Computed values

According to HSE06, Cu2GeSSe2 [Cmc21] has an enthalpy of formation of -0.4 eV atom⁻¹.